We ran PET-OMAD-S (machine-learned potential) on the Cd3HgZnTe5(11-20) surface (space group No. 160) (9.2 Å film) and found that its surface energy is 0.2 J/m2. When the PbSnTe2(110) surface (space group No. 123) (12.7 Å film) is calculated with SevenNet-l3i5 (machine-learned potential), the surface energy is 0.1 J/m2.